crystal & space group & theory & result \\
\hline
Ba$_2$Pd$_4$Sn$_3$As & #115 & r2SCAN meta-GGA & reflectance (450 nm) 36 %; reflectance (550 nm) 54 %; reflectance (633 nm) 65 %; reflectance (650 nm) 66 % \\
CsNiNpSe$_3$ & #11 & r2SCAN+rVV10 & states at the Fermi level per eV per atom of its element (Ni 3d) 0.46; states at the Fermi level per eV per atom of its element (Np 6d) 0.063; states at the Fermi level per eV per atom of its element (Np 5f) 0.80; states at the Fermi level per eV per atom of its element (Se 4p) 0.11 \\
La$_2$AgGaSe$_5$ & #36 & r2SCAN+rVV10 shifted to the HSE06 gap & refractive index at 589 nm (along a) 3.24; refractive index at 589 nm (along b) 3.29; refractive index at 589 nm (along c) 3.30 \\
Na$_6$OBr$_4$ & #167 & r2SCAN meta-GGA & electron density of states mass 0.35 m_e; effective density of conduction states at 300 K 5.2e+18 per cm³; distance to the next conduction band 2.11 eV; hole mass 2.4 m_e; hole density of states mass 9.7 m_e; effective density of valence states at 300 K 7.6e+20 per cm³ \\
C$_{16}$H$_{18}$ClNO & #2 & r2SCAN+rVV10 & calculated band gap 2.90 eV \\
C$_8$H$_{22}$I$_6$N$_2$Pb & #14 & r2SCAN + spin-orbit coupling & valence spin splitting 0.00 meV; valence spin splitting coefficient α 0.00 eV Å; conduction spin splitting 0.00 meV; conduction spin splitting coefficient α 0.00 eV Å \\
Ca$_2$Pd$_3$PtGe$_4$ & #115 & r2SCAN meta-GGA & nearest neighbours (Pd–Ge) 2.47 Å; nearest neighbours (Pt–Ge) 2.51 Å; nearest neighbours (Ca–Pd) 3.24 Å \\
Ca$_2$Cu$_4$Al$_5$ & #69 & r2SCAN meta-GGA & formation energy -0.27 eV per atom \\